Ir2In2B (Immm, orthorhombic), at 1.5 GPa; DFT-r2SCAN; min. optical phonon freq. at Γ (imag. as negative): 80.13 cm^-1
AuCu2AsTe4 (I-42m); DFT-r2SCAN; min. optical phonon freq. at Γ (imag. as negative): 35.54 cm^-1
PbB2ZrS3O3 (P1); DFT-r2SCAN; min. optical phonon freq. at Γ (imag. as negative): 55.66 cm^-1; mean electronic dielectric constant ε_∞: 5.535; n_∞ (orientational average): 2.353
Ag3Sb (Pmmn, orthorhombic), +1.5% biaxial strain in the (010) plane; DFT-r2SCAN; min. optical phonon freq. at Γ (imag. as negative): 44.55 cm^-1
Ni2CuSn (I4/mmm, tetragonal), -2% biaxial strain in the (001) plane; DFT-PBEsol; min. optical phonon freq. at Γ (imag. as negative): 144.1 cm^-1
ThSe2Cl2 (C2/m, monoclinic); MACE-MPA-0+D3(BJ) (machine-learned potential); min. optical phonon freq. at Γ (imag. as negative): 50.68 cm^-1
cobalt monoboride (Pnma, orthorhombic), -0.8% biaxial strain in the (001) plane; HISS; min. optical phonon freq. at Γ (imag. as negative): 206.0 cm^-1
ordered Ba0.5Ca0.5AgP (P-3m1, trigonal); DFT-PBEsol; min. optical phonon freq. at Γ (imag. as negative): 71.13 cm^-1